Calculated properties

Task: estimate the DFT-r2SCAN result for Sc5Ru4Pt (space group P4/mmm).
Answer: Vzz at the Pt nucleus -14.3 ×10²¹ V/m² and (Vxx − Vyy)/Vzz at the Pt site 0.00

Q: What does r²SCAN+rVV10 give for Mg2HgZn2Se5 (magnesium mercury zinc selenide) (space group #119)?
A: The Vzz at the Hg nucleus is -8.21 ×10²¹ V/m² and the (Vxx − Vyy)/Vzz at the Hg site is 0.00.

Task: estimate the DFT-r2SCAN result for Tm3Co11B4 (space group P6/mmm).
Answer: Vzz at the B nucleus -0.31 ×10²¹ V/m², (Vxx − Vyy)/Vzz at the B site 0.12, B quadrupolar coupling constant CQ (absolute value) 0.303 MHz and B NQR frequency ν_NQR (highest line) 0.152 MHz

Task: estimate the DFT-r2SCAN result for intermetallic Fe5Pt (space group #65).
Answer: Vzz at the Pt nucleus 12.5 ×10²¹ V/m² and (Vxx − Vyy)/Vzz at the Pt site 0.22

Q: What does r²SCAN+rVV10 give for GaSnBiTe (gallium tin bismuth telluride) (space group #160)?
A: The Vzz at the Ga nucleus is -6.03 ×10²¹ V/m², the Ga quadrupolar coupling constant CQ (absolute value) is 24.9 MHz, the Ga NQR frequency ν_NQR (highest line) is 12.5 MHz, the Vzz at the Sn nucleus is -3.84 ×10²¹ V/m², the Vzz at the Bi nucleus is -5.34 ×10²¹ V/m² and the Bi quadrupolar coupling constant CQ (absolute value) is 54.5 MHz.

Q: What does DFT-r2SCAN give for intermetallic Sr2PtCu3 (space group #25)?
A: The Vzz at the Pt nucleus is 17.0 ×10²¹ V/m² and the (Vxx − Vyy)/Vzz at the Pt site is 0.01.

Task: estimate the DFT-r2SCAN result for Hf3Rh2IrGa3 (space group P-62m).
Answer: Vzz at the Hf nucleus -7.29 ×10²¹ V/m², (Vxx − Vyy)/Vzz at the Hf site 0.17, Hf quadrupolar coupling constant CQ (absolute value) 594 MHz and Hf NQR frequency ν_NQR (highest line) 127 MHz

Task: estimate the DFT-r2SCAN result for Sr2AuZn4Ga3 (space group P-4m2).
Answer: Vzz at the Au nucleus 12.3 ×10²¹ V/m² and (Vxx − Vyy)/Vzz at the Au site 0.00